Relaxed structures from a DFT study of Ca on Al's site at the threading edge (a-type) dislocation in AlN (P63mc)

They can include metastable forms and reference structures, such as a clean host or a free molecule. Learned potentials proposed many of the starting structures, and made any amorphous part.

The defect in the dipole's cell (Al339CaN340, net moment 1 μB), relaxed in r2SCAN:
680
Lattice="26.4386 0 -0.0002 1.6211 26.9622 -0.0001 0 0 9.9566" pbc="T T T"
Al 18.095 19.361 0.002
Al 19.927 22.073 0.039
N 8.991 9.064 1.822
N 20.947 19.032 1.755
N 23.543 19.028 1.79
N 24.279 21.931 1.809
N 20.033 21.984 1.846
N 18.898 0.199 1.901
N 22.17 0.158 1.899
N 25.483 0.27 1.897
N 2.363 0.424 1.896
N 15.571 0.389 1.899
N 5.681 0.594 1.898
N 12.258 0.576 1.9
N 8.97 0.668 1.9
N 20.555 2.827 1.895
N 23.792 2.831 1.896
N 0.631 2.937 1.896
N 17.308 2.911 1.898
N 3.945 3.101 1.898
N 14.003 3.092 1.899
N 7.303 3.307 1.901
N 10.652 3.306 1.902
N 18.999 5.524 1.894
N 22.179 5.48 1.892
N 25.368 5.518 1.893
N 2.157 5.643 1.897
N 15.792 5.649 1.899
N 5.451 5.859 1.906
N 12.508 5.871 1.907
N 8.986 6.252 1.933
N 20.659 8.188 1.884
N 23.724 8.177 1.884
N 17.617 8.294 1.885
N 26.78 8.267 1.883
N 3.342 8.456 1.88
N 14.633 8.482 1.882
N 6.219 8.745 1.857
N 11.764 8.764 1.858
N 22.199 10.874 1.876
N 25.187 10.924 1.875
N 19.219 10.961 1.879
N 1.695 11.111 1.877
N 16.283 11.159 1.881
N 4.598 11.366 1.872
N 13.382 11.393 1.874
N 7.493 11.62 1.858
N 10.487 11.629 1.859
N 20.731 13.606 1.868
N 23.684 13.568 1.864
N 17.823 13.835 1.881
N 26.602 13.763 1.872
N 3.067 14.018 1.875
N 14.913 14.059 1.88
N 5.994 14.234 1.871
N 8.989 14.313 1.87
N 11.984 14.251 1.873
N 22.223 16.201 1.854
N 25.091 16.382 1.861
N 19.348 16.486 1.882
N 1.533 16.674 1.873
N 16.446 16.732 1.882
N 4.477 16.875 1.875
N 13.497 16.904 1.88
N 7.476 16.982 1.876
N 10.497 16.991 1.877
N 26.309 19.319 1.866
N 18.091 19.385 1.887
N 2.855 19.505 1.876
N 5.902 19.627 1.881
N 15.096 19.551 1.885
N 8.978 19.678 1.882
N 12.051 19.651 1.884
N 27.414 22.043 1.893
N 16.893 22.13 1.898
N 4.184 22.209 1.889
N 7.375 22.309 1.889
N 10.55 22.331 1.89
N 13.718 22.27 1.893
N 22.142 24.403 1.908
N 25.542 24.58 1.9
N 2.415 24.723 1.893
N 18.741 24.668 1.9
N 15.448 24.835 1.898
N 5.704 24.879 1.893
N 8.958 24.969 1.895
N 12.194 24.954 1.896
Ca 22.192 20.936 2.294
Al 18.92 2.013 2.475
Al 22.17 1.969 2.474
Al 25.452 2.062 2.476
Al 2.318 2.215 2.476
Al 15.62 2.186 2.477
Al 5.652 2.396 2.476
Al 12.295 2.382 2.477
Al 8.976 2.483 2.476
Al 20.579 4.625 2.477
Al 23.779 4.63 2.477
Al 0.569 4.727 2.479
Al 17.371 4.711 2.478
Al 3.841 4.887 2.481
Al 14.109 4.884 2.481
Al 7.199 5.096 2.501
Al 10.755 5.1 2.499
Al 19.104 7.321 2.482
Al 22.188 7.275 2.48
Al 25.28 7.312 2.481
Al 1.912 7.432 2.483
Al 16.052 7.443 2.484
Al 4.911 7.623 2.485
Al 13.067 7.637 2.486
Al 7.739 7.93 2.491
Al 10.25 7.941 2.493
Al 20.685 9.977 2.481
Al 23.707 9.965 2.479
Al 17.693 10.09 2.482
Al 26.714 10.059 2.48
Al 3.231 10.253 2.478
Al 14.752 10.283 2.48
Al 6.13 10.521 2.474
Al 11.855 10.539 2.476
Al 8.992 10.763 2.473
Al 22.199 12.649 2.478
Al 19.22 12.745 2.481
Al 25.192 12.702 2.477
Al 1.688 12.904 2.476
Al 16.301 12.958 2.48
Al 4.595 13.154 2.475
Al 13.39 13.182 2.478
Al 7.51 13.371 2.478
Al 10.473 13.379 2.479
Al 23.701 15.321 2.475
Al 20.716 15.368 2.478
Al 26.61 15.545 2.474
Al 17.828 15.628 2.483
Al 3.065 15.811 2.474
Al 14.92 15.853 2.48
Al 6.003 16.008 2.477
Al 11.975 16.025 2.48
Al 8.988 16.083 2.478
Al 22.22 17.924 2.477
Al 25.009 18.14 2.467
Al 19.452 18.272 2.486
Al 1.433 18.465 2.471
Al 16.536 18.525 2.48
Al 4.414 18.659 2.474
Al 13.544 18.688 2.479
Al 7.452 18.763 2.476
Al 10.507 18.772 2.477
Al 25.836 21.09 2.45
Al 18.452 21.163 2.46
Al 2.625 21.282 2.468
Al 15.264 21.334 2.476
Al 5.805 21.41 2.471
Al 12.115 21.436 2.475
Al 8.966 21.462 2.474
Al 23.938 23.639 2.454
Al 20.354 23.715 2.456
Al 27.241 23.828 2.464
Al 17.047 23.922 2.471
Al 4.096 23.994 2.47
Al 7.348 24.098 2.473
Al 10.57 24.122 2.474
Al 13.791 24.062 2.474
Al 22.151 26.257 2.468
Al 25.477 26.362 2.476
Al 2.357 26.511 2.473
Al 18.813 26.456 2.475
Al 15.498 26.634 2.474
Al 5.673 26.673 2.473
Al 8.958 26.769 2.474
Al 12.216 26.756 2.474
N 7.708 7.841 4.344
N 10.281 7.847 4.345
N 8.993 10.733 4.33
N 23.708 15.31 4.347
N 22.212 17.9 4.32
N 25.019 18.15 4.332
N 18.917 2.034 4.386
N 22.172 1.988 4.386
N 25.45 2.081 4.385
N 2.319 2.243 4.386
N 15.619 2.208 4.388
N 5.657 2.424 4.391
N 12.292 2.406 4.392
N 8.977 2.505 4.392
N 20.58 4.637 4.381
N 23.779 4.643 4.381
N 0.565 4.743 4.382
N 17.374 4.725 4.384
N 3.837 4.909 4.387
N 14.115 4.902 4.388
N 7.217 5.13 4.395
N 10.742 5.13 4.395
N 19.109 7.318 4.374
N 22.188 7.276 4.373
N 25.276 7.313 4.372
N 1.898 7.425 4.37
N 16.067 7.433 4.372
N 4.881 7.599 4.364
N 13.1 7.61 4.365
N 20.683 9.969 4.368
N 23.708 9.959 4.367
N 26.72 10.046 4.366
N 17.687 10.075 4.37
N 3.237 10.233 4.366
N 14.749 10.263 4.369
N 6.135 10.492 4.355
N 11.852 10.509 4.356
N 22.197 12.639 4.362
N 19.207 12.729 4.366
N 25.202 12.688 4.361
N 1.703 12.885 4.364
N 16.291 12.941 4.371
N 4.611 13.132 4.362
N 13.379 13.16 4.366
N 7.519 13.35 4.353
N 10.467 13.359 4.354
N 20.703 15.352 4.352
N 26.619 15.533 4.358
N 17.831 15.625 4.372
N 3.078 15.791 4.364
N 14.914 15.836 4.371
N 6.012 15.994 4.362
N 11.97 16.011 4.366
N 8.99 16.071 4.363
N 19.484 18.312 4.374
N 1.439 18.451 4.358
N 16.546 18.516 4.373
N 4.417 18.651 4.367
N 13.547 18.681 4.374
N 7.454 18.759 4.37
N 10.508 18.768 4.371
N 25.786 21.063 4.397
N 18.478 21.165 4.386
N 2.604 21.286 4.383
N 15.281 21.337 4.386
N 5.8 21.419 4.379
N 12.122 21.442 4.381
N 8.967 21.47 4.379
N 23.848 23.625 4.392
N 20.393 23.721 4.381
N 27.225 23.848 4.382
N 17.056 23.94 4.389
N 4.092 24.016 4.383
N 7.35 24.117 4.382
N 10.572 24.138 4.383
N 13.795 24.077 4.386
N 22.145 26.284 4.389
N 25.463 26.366 4.391
N 2.356 26.538 4.386
N 18.817 26.473 4.389
N 5.677 26.7 4.386
N 15.497 26.657 4.389
N 8.961 26.791 4.387
N 12.216 26.776 4.388
N 22.421 20.643 4.778
Al 5.437 5.867 4.941
Al 12.522 5.878 4.941
Al 8.986 6.308 4.862
Al 8.992 9.005 4.943
Al 18.896 0.229 4.962
Al 22.172 0.182 4.962
Al 25.477 0.285 4.964
Al 15.57 0.413 4.965
Al 2.361 0.451 4.963
Al 5.682 0.618 4.962
Al 12.256 0.598 4.963
Al 8.97 0.688 4.961
Al 20.557 2.845 4.963
Al 17.307 2.934 4.962
Al 23.794 2.852 4.962
Al 0.628 2.958 4.962
Al 3.943 3.126 4.96
Al 14.004 3.115 4.961
Al 7.303 3.333 4.954
Al 10.651 3.331 4.955
Al 19.004 5.534 4.963
Al 22.18 5.491 4.963
Al 25.365 5.53 4.962
Al 2.147 5.654 4.958
Al 15.803 5.658 4.958
Al 20.66 8.187 4.967
Al 23.724 8.177 4.966
Al 17.62 8.287 4.967
Al 26.777 8.263 4.966
Al 3.336 8.443 4.966
Al 14.64 8.466 4.967
Al 6.223 8.71 4.957
Al 11.76 8.726 4.957
Al 19.212 10.95 4.97
Al 22.198 10.867 4.969
Al 25.193 10.915 4.968
Al 1.705 11.095 4.966
Al 16.276 11.142 4.968
Al 4.611 11.343 4.963
Al 13.371 11.369 4.966
Al 7.505 11.591 4.962
Al 10.476 11.599 4.963
Al 20.723 13.596 4.971
Al 23.69 13.56 4.969
Al 26.615 13.749 4.965
Al 17.816 13.824 4.969
Al 3.084 13.996 4.964
Al 14.9 14.037 4.969
Al 6.009 14.214 4.965
Al 11.972 14.231 4.967
Al 8.99 14.297 4.964
Al 22.218 16.192 4.957
Al 25.09 16.38 4.963
Al 19.367 16.495 4.969
Al 1.543 16.655 4.964
Al 16.443 16.714 4.973
Al 4.485 16.86 4.967
Al 13.491 16.887 4.971
Al 7.479 16.972 4.967
Al 10.495 16.98 4.968
Al 23.519 18.996 4.979
Al 26.316 19.297 4.961
Al 18.104 19.373 4.978
Al 2.853 19.496 4.967
Al 15.103 19.54 4.975
Al 5.901 19.625 4.967
Al 12.053 19.647 4.97
Al 8.978 19.677 4.968
Al 23.999 21.813 5.021
Al 16.908 22.146 4.976
Al 27.36 22.054 4.961
Al 4.17 22.222 4.965
Al 7.372 22.32 4.966
Al 10.551 22.34 4.967
Al 13.724 22.278 4.969
Al 22.145 24.456 4.96
Al 25.508 24.553 4.963
Al 2.405 24.742 4.963
Al 18.746 24.682 4.973
Al 5.702 24.901 4.964
Al 15.449 24.856 4.968
Al 8.958 24.986 4.964
Al 12.194 24.971 4.965
Al 21.046 19.129 5.053
Al 20.035 22.028 5.089
N 6.219 8.745 6.835
N 11.764 8.764 6.836
N 8.991 9.064 6.8
N 7.493 11.62 6.836
N 10.487 11.629 6.837
N 20.731 13.61 6.848
N 23.686 13.571 6.843
N 5.995 14.234 6.849
N 8.99 14.313 6.848
N 22.221 16.191 6.81
N 25.098 16.385 6.838
N 23.594 18.973 6.831
N 26.367 19.312 6.839
N 18.897 0.204 6.879
N 22.167 0.156 6.877
N 25.474 0.256 6.876
N 2.36 0.422 6.874
N 15.571 0.389 6.877
N 5.681 0.594 6.876
N 12.258 0.576 6.878
N 8.97 0.668 6.878
N 20.556 2.827 6.874
N 23.791 2.83 6.874
N 0.628 2.932 6.874
N 17.307 2.912 6.876
N 3.944 3.1 6.876
N 14.003 3.092 6.877
N 7.303 3.307 6.879
N 10.652 3.306 6.88
N 18.999 5.525 6.872
N 22.179 5.48 6.87
N 25.368 5.517 6.871
N 2.156 5.641 6.876
N 15.792 5.649 6.878
N 5.45 5.858 6.884
N 12.508 5.871 6.885
N 8.986 6.252 6.911
N 20.659 8.189 6.863
N 23.724 8.178 6.862
N 17.617 8.295 6.864
N 26.78 8.267 6.861
N 3.342 8.456 6.858
N 14.633 8.483 6.861
N 22.199 10.876 6.854
N 25.187 10.924 6.853
N 19.219 10.963 6.857
N 1.695 11.11 6.855
N 16.285 11.162 6.86
N 4.599 11.365 6.85
N 13.383 11.394 6.852
N 17.828 13.845 6.86
N 26.604 13.762 6.85
N 3.069 14.017 6.853
N 14.913 14.06 6.858
N 11.985 14.251 6.851
N 19.365 16.514 6.854
N 1.541 16.673 6.853
N 16.447 16.736 6.861
N 4.481 16.875 6.853
N 13.498 16.904 6.858
N 7.478 16.982 6.854
N 10.498 16.991 6.856
N 20.996 19.161 6.908
N 18.073 19.393 6.855
N 2.877 19.507 6.853
N 5.91 19.628 6.858
N 15.091 19.551 6.863
N 8.98 19.678 6.86
N 12.051 19.651 6.862
N 24.086 21.809 6.92
N 20.055 21.972 6.891
N 27.389 22.045 6.863
N 16.894 22.133 6.874
N 4.18 22.21 6.866
N 7.374 22.309 6.867
N 10.549 22.331 6.868
N 13.718 22.271 6.87
N 22.133 24.425 6.882
N 25.507 24.531 6.875
N 2.407 24.718 6.873
N 18.748 24.664 6.88
N 15.45 24.835 6.877
N 5.702 24.879 6.872
N 8.958 24.969 6.873
N 12.195 24.955 6.874
Al 22.587 20.524 7.3
Al 22.239 17.906 7.432
Al 25.065 18.153 7.446
Al 19.462 18.32 7.445
Al 25.845 21.054 7.424
Al 18.455 21.161 7.432
Al 2.619 21.281 7.441
Al 15.265 21.335 7.449
Al 5.804 21.41 7.448
Al 23.865 23.613 7.448
Al 20.378 23.697 7.444
Al 27.229 23.822 7.445
Al 17.054 23.922 7.446
Al 4.093 23.994 7.448
Al 22.147 26.263 7.449
Al 25.464 26.336 7.448
Al 18.815 26.453 7.448
Al 18.92 2.015 7.453
Al 22.172 1.967 7.453
Al 25.447 2.054 7.453
Al 2.317 2.213 7.454
Al 15.62 2.186 7.454
Al 5.652 2.396 7.455
Al 12.295 2.382 7.455
Al 8.976 2.483 7.455
Al 20.58 4.626 7.456
Al 23.78 4.628 7.455
Al 0.568 4.724 7.457
Al 17.37 4.712 7.457
Al 3.841 4.886 7.459
Al 14.109 4.884 7.459
Al 7.198 5.096 7.48
Al 10.755 5.1 7.478
Al 19.104 7.321 7.46
Al 22.188 7.275 7.458
Al 25.28 7.312 7.459
Al 1.912 7.431 7.462
Al 16.052 7.444 7.462
Al 4.911 7.623 7.464
Al 13.067 7.637 7.464
Al 7.74 7.93 7.469
Al 10.25 7.941 7.471
Al 20.686 9.979 7.459
Al 23.707 9.966 7.457
Al 17.693 10.091 7.46
Al 26.714 10.059 7.458
Al 3.231 10.252 7.457
Al 14.753 10.285 7.458
Al 6.13 10.52 7.453
Al 11.855 10.539 7.454
Al 8.992 10.763 7.451
Al 19.221 12.747 7.458
Al 22.2 12.652 7.455
Al 25.192 12.703 7.455
Al 1.689 12.903 7.454
Al 16.304 12.963 7.457
Al 4.596 13.153 7.454
Al 13.392 13.182 7.456
Al 7.51 13.37 7.456
Al 10.473 13.379 7.457
Al 23.703 15.328 7.451
Al 20.719 15.376 7.455
Al 26.615 15.545 7.451
Al 17.84 15.644 7.456
Al 3.07 15.809 7.453
Al 14.923 15.854 7.458
Al 6.005 16.008 7.456
Al 11.976 16.025 7.458
Al 8.989 16.082 7.457
Al 1.461 18.468 7.45
Al 16.536 18.53 7.459
Al 4.425 18.66 7.453
Al 13.543 18.689 7.457
Al 7.456 18.763 7.454
Al 10.507 18.772 7.455
Al 12.115 21.437 7.452
Al 8.966 21.463 7.452
Al 7.348 24.098 7.451
Al 10.57 24.122 7.452
Al 13.792 24.062 7.452
Al 2.354 26.507 7.451
Al 15.499 26.634 7.452
Al 5.673 26.672 7.451
Al 8.958 26.769 7.452
Al 12.216 26.756 7.452
N 1.899 7.425 9.348
N 4.881 7.599 9.342
N 13.1 7.61 9.344
N 7.708 7.841 9.322
N 10.281 7.847 9.323
N 20.682 9.968 9.346
N 23.709 9.957 9.345
N 26.721 10.045 9.345
N 17.687 10.073 9.348
N 3.237 10.233 9.344
N 14.748 10.262 9.347
N 6.136 10.492 9.334
N 11.852 10.509 9.335
N 8.993 10.733 9.309
N 22.198 12.636 9.339
N 19.205 12.725 9.343
N 25.205 12.684 9.338
N 1.705 12.884 9.342
N 16.289 12.938 9.348
N 4.612 13.131 9.341
N 13.378 13.16 9.344
N 7.519 13.35 9.331
N 10.466 13.359 9.332
N 20.703 15.346 9.335
N 23.712 15.3 9.326
N 26.623 15.528 9.336
N 17.825 15.617 9.346
N 3.08 15.79 9.343
N 14.911 15.834 9.349
N 6.013 15.993 9.341
N 11.969 16.011 9.344
N 8.99 16.071 9.341
N 22.242 17.847 9.275
N 25.052 18.138 9.314
N 19.436 18.277 9.322
N 1.454 18.45 9.344
N 4.423 18.652 9.348
N 7.456 18.759 9.349
N 22.582 20.604 9.329
N 25.845 21.053 9.339
N 18.917 2.036 9.365
N 22.173 1.989 9.364
N 25.45 2.083 9.362
N 2.319 2.244 9.364
N 15.618 2.212 9.365
N 5.657 2.424 9.369
N 12.291 2.407 9.37
N 8.976 2.506 9.37
N 20.581 4.638 9.36
N 23.78 4.644 9.359
N 0.565 4.744 9.36
N 17.374 4.726 9.362
N 3.838 4.909 9.365
N 14.114 4.903 9.366
N 7.217 5.13 9.373
N 10.742 5.13 9.373
N 19.109 7.318 9.352
N 22.188 7.276 9.351
N 25.276 7.312 9.35
N 16.067 7.433 9.35
N 16.535 18.514 9.356
N 13.542 18.68 9.353
N 10.507 18.768 9.35
N 18.428 21.151 9.356
N 2.614 21.288 9.356
N 15.267 21.337 9.362
N 5.802 21.419 9.356
N 12.118 21.442 9.359
N 8.967 21.47 9.357
N 23.858 23.658 9.359
N 20.377 23.755 9.366
N 27.227 23.849 9.364
N 17.053 23.94 9.369
N 4.094 24.017 9.361
N 7.35 24.117 9.361
N 10.572 24.138 9.362
N 13.793 24.078 9.364
N 22.145 26.288 9.372
N 25.467 26.371 9.362
N 2.357 26.539 9.363
N 18.812 26.486 9.364
N 5.677 26.701 9.364
N 15.496 26.659 9.367
N 8.961 26.791 9.365
N 12.216 26.777 9.366
Al 8.986 6.308 9.84
Al 18.896 0.232 9.94
Al 22.175 0.182 9.938
Al 25.479 0.288 9.94
Al 15.567 0.419 9.943
Al 2.362 0.452 9.941
Al 5.682 0.618 9.94
Al 12.255 0.599 9.941
Al 8.97 0.688 9.94
Al 20.557 2.845 9.941
Al 17.307 2.935 9.94
Al 23.795 2.852 9.94
Al 0.629 2.959 9.94
Al 3.943 3.127 9.938
Al 14.003 3.117 9.939
Al 7.303 3.333 9.933
Al 10.65 3.331 9.933
Al 19.004 5.534 9.941
Al 22.18 5.491 9.941
Al 25.365 5.53 9.94
Al 2.147 5.654 9.936
Al 15.802 5.658 9.936
Al 5.438 5.867 9.919
Al 12.521 5.878 9.919
Al 20.66 8.186 9.945
Al 23.724 8.177 9.944
Al 17.62 8.286 9.945
Al 26.778 8.262 9.944
Al 3.336 8.442 9.944
Al 14.64 8.466 9.945
Al 6.223 8.71 9.935
Al 11.76 8.726 9.936
Al 8.992 9.005 9.921
Al 19.211 10.947 9.948
Al 22.198 10.865 9.947
Al 25.194 10.912 9.946
Al 1.705 11.094 9.944
Al 16.275 11.14 9.946
Al 4.612 11.343 9.942
Al 13.371 11.369 9.944
Al 7.505 11.591 9.94
Al 10.476 11.599 9.941
Al 20.722 13.589 9.948
Al 23.693 13.553 9.946
Al 26.616 13.746 9.943
Al 17.813 13.819 9.946
Al 3.085 13.995 9.942
Al 14.899 14.036 9.947
Al 6.009 14.214 9.943
Al 11.971 14.23 9.945
Al 8.99 14.297 9.943
Al 25.094 16.376 9.939
Al 19.358 16.481 9.948
Al 1.545 16.653 9.941
Al 16.44 16.711 9.949
Al 4.486 16.86 9.945
Al 13.49 16.887 9.949
Al 7.479 16.972 9.945
Al 10.494 16.98 9.946
Al 21.026 19.045 9.877
Al 23.531 18.996 9.883
Al 26.328 19.298 9.934
Al 2.86 19.499 9.945
Al 5.903 19.626 9.946
Al 12.05 19.647 9.949
Al 8.978 19.677 9.947
Al 24.096 21.822 9.895
Al 27.378 22.055 9.943
Al 4.174 22.223 9.942
Al 7.372 22.321 9.944
Al 10.549 22.34 9.945
Al 13.718 22.279 9.947
Al 22.152 24.457 9.939
Al 25.512 24.564 9.942
Al 2.408 24.745 9.941
Al 18.735 24.705 9.947
Al 5.703 24.902 9.942
Al 15.445 24.858 9.945
Al 8.958 24.987 9.942
Al 12.193 24.972 9.943
Al 22.222 16.173 9.952
Al 15.096 19.54 9.952
Al 16.883 22.146 9.953
